Experiment gives HfO2 (phase not stated) a Poisson's ratio of 0.25 (bulk value). Calculations on rutile hafnium oxide with LDA yield an elastic constant C33 of 508.9 GPa, an elastic constant C44 of 108.4 GPa and a VRH Poisson's ratio of 0.307.
Calculations on rhombohedral LaGaSc₂O₆ (#146) with GGA-PBE yield an elastic constant C33 of 205.8 GPa, an elastic constant C44 of 59.91 GPa, a VRH Poisson's ratio of 0.311, a vL (polycrystal) of 6.622 km s⁻¹, an isotropic aggregate VS of 3.465 km s⁻¹ and a ΘD (elastic) of 499.5 K.